Simulation summary

compound, space group, system, method, remark, result
breakdown of NH2NH already adsorbed on molybdenum (321) into NH2* and NH*, -, -, rev-vdW-DF2, -, "d(N–N) at the saddle point for the bond being cleaved 1.89 angstrom; ν‡ (magnitude of the imaginary frequency, fixed slab) 544 cm-1; transition-state net Bader charge of the adsorbate -0.81 e; ZPVE correction to the forward barrier height -0.12 eV"
am-InGaZnO4, -, "O atom (bonded to 3 In and 1 Zn; 3.42 Å from the defect) at an O vacancy holding one H (charge -1; as H on metal; the missing O was bonded to 2 Ga and 1 Zn; nearest metals Ga at 1.6 Å, Zn at 1.6 Å, Ga at 1.9 Å, Zn at 3.6 Å and Ga at 3.8 Å)", HSE06 on r2SCAN geometries, "such values missed their lab check; a learned potential made the glass; metals trap two of the electrons, and in HSE06 such forms are almost never as stable as charge +1; includes a lasting rearrangement of the glass", ¹⁷O quadrupolar coupling constant C_Q -2.19 MHz
the reaction RuF5* + SiCl3* → RuF4* + SiCl3F* on Ru/Si-terminated CsCl-type RuSi(110), -, -, harmonic transition-state theory on RPBE//rev-vdW-DF2, "only an estimate, as no saddle converged; further bonds break past the saddle", "base-10 logarithm of the per-site forward rate constant in s⁻¹ at 200 °C and unit coverages -9.1; base-10 logarithm of the per-site forward rate constant in s⁻¹ at 300 °C and unit coverages -5.8; base-10 logarithm of the per-site forward rate constant in s⁻¹ at 400 °C and unit coverages -3.5; log10 kb (s⁻¹ per site, unit coverages) at 300 °C -3.5"
the gas-phase dissociative ionization e⁻ + MoCl5(SMe2) → MoCl4(SMe2) + Cl⁺ + 2 e⁻, -, -, r2SCAN-D4//ωB97X-D3(BJ), not checked against measurements, 0 K thermochemical limit for the reaction 15.03 eV
"thermal ALD of MoSi2 on Si-terminated tetragonal MoSi2(112) from MoBr4, then Si3H8", -, "doses: 10 Pa for 2 s then 100 Pa for 10 s, with 5 s purges", a mean-field microkinetic model on r2SCAN+rVV10//rev-vdW-DF2 (worse than guessing on published processes), "this model missed its lab check; growth from the precursor alone may be false; some by-products' volatility is assumed; saturation is unsure, as dense layers rebuild the surface; a dose's limit may be the assumed depth at some temperatures", lower limit of the ALD temperature window (scanned from 50 to 400 °C) 325 °C
ordered Ga0.125Al0.875N, Cm, "Ru(Al), ordered alloy, 4b site with 4 N nearest neighbors at an average distance of 1.89 Å, under the growth conditions most favorable for the defect, Δμ_Ru = -0.79 eV and Δμ_Al = -2.23 eV relative to the elemental phases", r2SCAN with HSE06 band edges, not checked against measurements, ΔEf(q = +2) with the Fermi energy at the VBM 1.48 eV; ΔEf(q = +1) with the Fermi energy at the VBM 2.52 eV; ΔEf(q = 0) with the Fermi energy at the VBM 5.40 eV; ΔEf(q = -1) with the Fermi energy at the VBM 8.99 eV; ΔEf(q = -2) with the Fermi energy at the VBM 13.42 eV; formation energy with the Fermi level at midgap 5.14 eV
Si2N2O, Cmc21, "Fe(Si), charge 0, spin 2, about C1 symmetry, nucleus: Si with 1 O at 1.62 Å and 3 N at 1.70 to 1.73 Å, 3.11 Å from the atom with the most spin", HSE06 hybrid DFT, the isotropic part lacks core polarization, ²⁹Si principal hyperfine coupling constant (smallest in magnitude) -3.69 MHz; ²⁹Si principal hyperfine coupling constant (intermediate in magnitude) -4.20 MHz; largest-magnitude principal component of A(²⁹Si) -6.10 MHz
w-InN, -, "F(N), defect charge +2, conc. 1E20 cm-3, w/o free-carrier scattering, directional avg.", r2SCAN + T-matrix and Boltzmann transport, this method missed its lab check on dopants that give free carriers; the defect's scattering is probably a little low, lattice thermal conductivity κL at 300 K for a boundary mean free path of 20 nm 9.21 W/m·K; lattice thermal conductivity κL at 300 K for a boundary mean free path of 100 nm 18.8 W/m·K; lattice thermal conductivity κL at 300 K for a boundary mean free path of 1000 nm 33.7 W/m·K
clean silicon (001) surface with a 2×1 reconstruction, -, "reaction GeH2(g) → GeH2* (addition to dangling bonds; the Ge atom bridges the two sites) at neighbouring atoms of two dimers in one row (bare Si and bare Si), 2.36 nm² supercell", rev-vdW-DF2//r2SCAN+rVV10, not checked against measurements; one of the step's bonds has already formed, E_ads before reaction (negative = bound) -2.65 eV
amorphous Hf0.5Zr0.5O2 film on amorphous SiO2, -, O atom (bonded to 3 Zr at 2.03 to 2.12 Å; 5.6 Å into the amorphous Hf0.5Zr0.5O2 from the interface) in a stack, HSE06 ΔSCF, atoms' shifts narrowly missed their lab check; one small model of the interface, O 1s XPS peak shift towards higher binding energy from the average position inside the amorphous Hf0.5Zr0.5O2 -0.41 eV
elementary step CCHCHCCHC* → CCHCHC* + CHC* on Rh(111) at an N precoverage of 4.0 nm⁻², -, supercell area of 1.01 nm², rev-vdW-DF2, "this method missed its lab check on clean surfaces' barriers; the layer rearranges into a higher form than its reference, and a lower one may exist", forward activation barrier from the adsorbed reactant 1.58 eV
amorphous SiO2 with 4.1 OH/nm², -, "(1-ethyl-1,4-cyclohexadiene)(ethylbenzene)ruthenium adsorbed on a full inhibitor layer of (dimethylamino)trimethylsilane (bound by SiMe3(NMe2) + H* → SiC3H9* + C2H7N; 2.8 per nm²), less one molecule per cell,, surface cell area 1.45 nm²", rev-vdW-DF2//r2SCAN+rVV10, not checked against measurements; one patch of a glass that a learned potential made; the slab has a lower form, energy change on adsorption of the intact molecule (negative if bound) -0.78 eV